Formula  Symmetry  System  Method  Remark  Result
scission of Al(C₂H₅)(CH₃O)* into Al(CH₃O)* and C₂H₅* on Al-terminated ZrAl₃ (110) in the D0₂₃ (ZrAl3-type) structure  -  -  RPBE//rev-vdW-DF2  -  barrier height from the adsorbed reactant to the transition state 0.91 eV
the transition state of the gas-phase protolysis RuF5 + CH3CH(CH3)OH → Ru(CH3CH(CH3)O)F4 + HF  -  quartet path  ωB97X-D3(BJ)  -  length of the breaking Ru–F bond 2.12 Å; MBO(Ru–F) for the breaking bond 0.43; length of the breaking H–O bond 1.41 Å; MBO(H–O) for the breaking bond 0.25; length of the forming Ru–O bond 1.92 Å; MBO of the forming Ru–O bond 0.78
additional N atom in a-Ti₃₅Al₁₅N₅₀  -  averaged over cells, excluding ZPE  r²SCAN  not checked against measurements; a learned potential made the glass  energy of solution per solute atom at the most favorable site with respect to gas-phase N₂ -2.22 eV
tetragonal (P42/nmc) HfO2 with La on 12.5% of the cation sites and compensating vacancies on 3.12% of the O sites, with the dopants filling adjacent cation planes in turn, normal to the polar phase's c axis  -  stress-free, Hf28La4O62 cell  r²SCAN+rVV10  the tetragonal cell is distorted, and is tetragonal only on average  unit-cell volume per cation site 34.25 Å^3
α-Al2O3  R-3c  C on O's site next to a vacancy of O, net spin 1 μB at charge -1 and 0 μB at charge -2, in a metastable form at charge -2  HISS  this method missed its lab check  (-2/-1) charge transition level above the VBM 6.17 eV; (-2/-1) charge transition level below the CBM 3.28 eV
(101)-oriented alpha-cristobalite SiO₂ with 4.9 Q3 Si-OH surface sites per nm²  -  band of the umbrella of CH3 bonded to N (4 modes per cell) at the reacting site after the step O-SiMe3* + ZrCp(NMe2)3 → O-Zr(C5H5)(NMe2)2* + SiMe3(NMe2) (earlier: SiMe3(NMe2) binds at O-H and loses NMe2 as HNMe2), 1.6 nm² surface cell  rev-vdW-DF2  such values missed their lab check in r2SCAN+rVV10; the product may have lower forms  ω_harm (intensity-weighted mean) 1400 cm⁻¹
freestanding ZrO₂ membrane with (210) faces and 8 cation layers, derived from the antipolar orthorhombic Pbca polymorph  -  top and bottom surfaces each with 3 H₂O added per 74 Å², Miller indices of the 10.1 × 5.3 × 5.1 Å cell  r²SCAN+rVV10  the same calculation in HSE06 missed its lab check; sensitive to the arrangement of H; the k-mesh can miss a band edge  E_vac − E_VBM(bulk) averaged over both surfaces 6.61 eV
amorphous multicomponent oxide with In, Ga and Zn cations in a mole ratio of 2:1:3  -  In atom (neighbours O at 2.11, 2.20, 2.20, 2.26, 2.31 and 2.34 Å; nearest metal Zn at 3.20 Å; 4.17 Å from the defect) at an O vacancy with one H 2.9 Å away (charge 0; as H on metal; the missing O was bonded to 3 In; the metals nearest to the vacant site are In at 2.1 Å, In at 2.5 Å, In at 2.6 Å, Ga at 2.7 Å and Ga at 3.1 Å)  r²SCAN  not checked against measurements; a learned potential made the glass; the structure isn't a minimum in HSE06; it may ionize in a larger cell; this method's Ga and In couplings were 30 to 70% too small in two measured radicals; the isotropic part lacks core polarization; this form is never the stable one in HSE06  ¹¹⁵In isotropic hyperfine coupling constant 164 MHz; ¹¹⁵In HFCC (smallest-magnitude principal component) 162 MHz; intermediate-magnitude principal value of the ¹¹⁵In hyperfine tensor 162 MHz; largest-magnitude eigenvalue of the In-115 hyperfine matrix 168 MHz
gadolinium-doped Hf₀.₅Zr₀.₅O₂ in the polar Pca2_1 phase, Gd on 12.5% of cation sites with compensating V_O on 3.12% of O sites  -  in-plane lattice fixed to the polar phase's (001) plane at 0% biaxial strain, most stable orientation of this phase, one Hf₁₄Zr₁₄Gd₄O₆₂ special quasirandom structure  LDA  not checked against measurements  energy relative to the polar orthorhombic Pca2_1 film 0.0 meV per formula unit
inward diffusion of F at the Al-terminated RuAl(100) surface  -  the most weakly bound atom of an adsorbed layer of 9.8 F atoms/nm² (7 per cell), with the others left on the surface, from its most stable site on the surface to that up to 2.15 Å deep  rev-vdW-DF2 + harmonic transition-state theory  not checked against measurements; rough, as the saddle is mainly a motion of other atoms; the saddle leads to a state with another adatom moved  log10 k (k in s⁻¹) at 200 °C -14.6; log10 k (k in s⁻¹) at 300 °C -9.9; log10 k (k in s⁻¹) at 400 °C -6.5
Cu  Fm-3m  cleavage through a sheet of La on Cu sites in the (100) plane, 3.92 La per nm² or 1 per 4 primitive cells of the plane, neutral cell, cut between atomic planes 1.79 Å apart  r²SCAN  not checked against measurements  relaxed cleavage energy (sum over both faces) 1.282 J/m²
intermediate 1 in the scission of the Si-Ge bond of SiGe (cluster model SiH₂(GeH₃)-GeH₃) by the HF₂⁻ anion in an aqueous medium  -  2 further explicit waters, etchant at 1 mol/L, associative path; at this point: adduct  ωB97M-V/SMD//B3LYP-D4  -  Si(central)–Ge(leaving) Wiberg index 0.76; net atomic charge of the silicon centre from intrinsic atomic orbitals 0.61 e; net atomic charge of the leaving Ge from IAO population analysis 0.00 e; Wiberg bond index (WBI) for the new Si-F bond 0.31
O-deficient orthorhombic Pca2_1 Hf₀.₅Zr₀.₅O₂ with uncompensated vacancies on 1.56% of the O sites  -  ε = -2% (biaxial), (111) film, Hf₁₆Zr₁₆O₆₃ SQS supercell, uniform P reversal, spacer and polar layers trading places  HSE06 on r²SCAN+rVV10 geometries  -  theoretical bandgap energy (at the transition state) 2.28 eV
Ru₂Al₃  I4/mmm, tetragonal  Os₂Al₃-type, uniaxial tension along [110], other stress components relaxed  r²SCAN  -  strain energy at 1% tensile strain 1.3 meV atom⁻¹; strain energy at 2.5% tensile strain 8.1 meV atom⁻¹; strain energy at 5% tensile strain 30.9 meV atom⁻¹; strain energy at 7.5% tensile strain 66.1 meV atom⁻¹
2H-AlN  -  complex formed by Sc at the Al position and an Al-site vacancy, charge 0, spin 3/2, about Cs symmetry, nucleus: N with 3 Al at 1.88 to 1.91 Å, 3.5 Å from the atom with the most spin  HSE  -  isotropic hyperfine parameter A_iso of ¹⁴N 10.2 MHz; ¹⁴N anisotropic hyperfine constant b (A∥ = a + 2b) 11.0 MHz; ¹⁴N NQCC 4.65 MHz; η 0.08; spin-up minus spin-down electron count in the atom's Voronoi cell 0.725 electrons; s-projected spin magnetization within the atom's PAW sphere 0.020 electrons
conversion of Rh(PF₃)* to PF₃* and Rh* on the phosphorus-covered (6.0 atoms/nm²) (111) face of rhodium  -  supercell area of 1.01 nm²  r²SCAN+rVV10//rev-vdW-DF2  the same calculation in rev-vdW-DF2 missed its lab check on clean surfaces' barriers; the surface itself rearranges; the barrier may be too high, as the path starts above the reactants' lowest state; the slab's lower magnetic state isn't used  E_a of the reverse step, with the products adsorbed apart as the reference 0.87 eV
planar-constrained hexagonal h-GaN with 16.7% of the cations replaced by Mg and 16.7% by Si  -  lattice-matched in plane to wurtzite (0001), biaxially strained by 0%, one SQS supercell (Ga₃₂Mg₈Si₈N₄₈)  HSE06 on r²SCAN+rVV10 geometries  not checked against measurements  ΔE relative to the wurtzite film 530.6 meV per formula unit
clean C54-TiSi₂(001) slab  -  surface Ti atom (bonded to 8 Si, and to Cl and W of the adsorbate; level with the adsorbate-free surface's top heavy atom; one of 2 alike) beside reacted WCl5 (split into Cl4W (on Si and Ti) and Cl (on Ti)), areal coverage of 0.64 per square nanometer  RPBE ΔSCF on r²SCAN+rVV10 geometries  its lab check passed, but had no case like this; the thin slab distorts; the surface is metastable, as it has a lower form; other products may be lower  E_B(Ti 2p3/2) − E_B(substrate Ti 2p3/2) 0.63 eV
ordered In₀.₅Al₀.₅P  P4̄m2, tetragonal  Co at the Al position  r²SCAN with HSE06 band edges  this method missed its lab check  q_max (stable charge states) 1 e
mono-Cl-terminated Si(100)-(2×1) (one Cl bonded to each dimer atom)  -  etch step (*Si)2(*SiCl)SiCl + Br(g) → Si-Br-Si, with the radical bridging the two atoms whose bond has parted (Br• breaking the Si-Si dimer bond), 1.18 nm² supercell  HSE06-D3(BJ)//r²SCAN+rVV10 with a ωB97M-V cluster correction  not checked against measurements; without the halogen atom's spin-orbit coupling  adsorption energy of the unreacted molecule (negative = exothermic) -0.19 eV
a Si dangling bond (backed by two O and one Si) with added Br near the interface of SiO2 on Si(001) (model 2)  -  0.9 Å into the amorphous SiO2 from interface 1  HSE  one site in one model; the defect moves or rebonds away from this site; the site was built around H, so may be tight; a lower structure may be missing; its depth differs with its charge; not checked against measurements  dissociation energy to release a free Br atom with the Fermi level at the VBM of Si (positive if bound) 1.80 eV; E_b vs. free Br atom (E_F at Si midgap, positive if bound) 2.37 eV; energy required to remove Br as a free atom with E_F at the bottom of the Si conduction band 2.93 eV
ZrSiO₄  I4₁/amd, tetragonal  Ta at the Si position  r²SCAN with HSE06 band edges  this method missed its lab check on levels  E_ZPL (hole capture, initial charge 0) 5.16 eV; lattice reorganization energy λ (h⁺ capture, initial q = 0) 1.22 eV; mean phonon energy E_ph for capture of a hole by the 0 charge state 72 meV; lower bound on the HR factor for hole capture at charge 0 16.8; classical activation energy for non-radiative capture of a hole by the defect with charge 0 3.21 eV; spectral width of the emission at room temperature (h⁺ capture, initial q = 0) 0.74 eV
As dangling bond (backed by two Ga) with added NH2 near the interface of Al2O3 on As-terminated GaAs(001)  -  interface 1 (Al₂O₃ on the upper As-terminated GaAs(001) face), 0.7 Å into the GaAs  HSE  one site in one model; the site was built around H, so may be tight; a lower structure may be missing; the passivant also bonds to other atoms; a nearby site is lower; a lower state of another sort isn't counted; not checked against measurements  binding energy (positive if bound) relative to a free NH₂ radical, charge 0 before and after 2.71 eV; binding energy (positive if bound) relative to a free NH₂ radical, Fermi level at the VBM of GaAs 1.65 eV; E_b relative to an isolated NH₂ radical (positive if bound), E_F at midgap of GaAs 2.27 eV; binding energy (positive if bound) relative to a free NH₂ radical, Fermi level at the CBM of GaAs 2.12 eV
4H-SiC  P6₃mc, hexagonal  complex formed by As at the Si position and Cl at the C position, 4H polytype, charge -1, spin 1/2, on the hexagonal site of C and the hexagonal site of Si, about C1 symmetry, nucleus: Si with 3 C at 1.83 to 1.84 Å and 1 Cl at 2.40 Å, with the most spin  PBEsol on HSE06 geometries  the isotropic part lacks core polarization  Fermi-contact hyperfine coupling a for silicon-29 -61.6 MHz; ²⁹Si dipolar hyperfine coupling T (A∥ = a_iso + 2T) -29.9 MHz
Cu₂Al₃  P3̄m1, trigonal  N at a vacancy of Cu near Cu on Al's site, replacing one 1a Al atom  GGA-PBEsol  not checked against measurements; may depend on the cell's size  formation energy relative to that of interstitial N next to a vacancy of Al, vacancy on the 1an Al site -1.29 eV
amorphous multicomponent oxide with In, Ga and Zn cations in a mole ratio of 2:3:1  -  O atom (bonded to 1 In and 2 Ga at 1.93 to 2.17 Å), melt-quench model no. 4, without defects  r²SCAN with semicore states  such values missed their lab check; a learned potential made the glass  ¹⁷O quadrupole coupling C_Q (eQV_zz/h) 1.95 MHz
ordered Mg₀.₅Zn₀.₅O  Pmc2₁, orthorhombic  La at the Mg position, ordered alloy, under the most favorable growth conditions for the defect, Δμ_La = -4.26 eV and Δμ_Mg = -2.66 eV relative to the elemental phases  r²SCAN with HSE06 band edges  the host itself is unstable; the chemical potentials are unsure; not converged with the cell's size; not checked against measurements  formation energy (charge +1, Fermi level at VBM) -1.91 eV; midgap formation energy 0.03 eV
hexagonal La2O3  P-3m1  Ni on La's site, charge +1, spin 2, about Cs symmetry, nucleus: Ni with 4 O at 1.86 to 1.93 Å, part of the defect and with the most spin  HSE  not checked against measurements; a lower, rearranged state exists  eQV_zz/h for ⁶¹Ni -38.0 MHz; η 0.13
Mg at the coincidence-site interface formed by Mo(110) and wurtzite-type AlN(0001̄) with N termination  -  1 solute per 0.84 nm², 6:5 surface unit cell match, twist angle 19.5°, AlN strain 1.4% and -0.6%  RPBE  the same calculation in r2SCAN missed its lab check; an idealized interface, with no sites tried inside the AlN  solute-induced change in the work of separation per solute atom in the Rice-Wang model, solute on the Mo side after fracture (negative = embrittling) -0.12 eV
Zn(NO₃)₂(H₂O)₄(aq) + NO₃⁻ = Zn(NO₃)₃(H₂O)₃⁻ + H₂O  -  ligand, in any protonation state: nitrate  r²SCAN-D4/SMD//B3LYP-D4 with 12 explicit outer waters  the same calculation in ωB97M-V/SMD missed its lab check; the method's mean absolute error on like measurements is 2.9 log units  base-10 logarithm of the binding constant K at 25 °C -0.8
gas-phase ion-pair formation e⁻ + NbCl5(NMe3) → NbCl5⁻ + NMe3⁺ + e⁻  -  -  r²SCAN-D4//ωB97X-D3(BJ)  not checked against measurements  thermochemical threshold at 0 K 5.37 eV
zinc blende GaAs  F4̄3m, cubic  Li at the Ga position, T_d configuration in charge state -2  HSE06 at r²SCAN's lattice  -  Li–As separation averaged over 4 neighbours of the defect's lithium atom (64-site supercell, single-k-point sampling) 2.406 Å